Computed values

r2SCAN on r2SCAN+rVV10 geometries gives a free-standing (100) film of 6 cation layers cut from polar orthorhombic (Pca21) ZrO2 (polar axis c, 1×2 cell, bare, doped with 1 Ce for Zr per 51 Å² cell, dopants in the second cation layer) (remark: not checked against measurements) a solution energy per cerium atom from fluorite CeO2, releasing monoclinic ZrO2 of 0.525 eV per Ce and a ΔE_vac(doped) − ΔE_vac(undoped) with ΔE_vac taken as dopant-side face minus far face of -0.06 eV.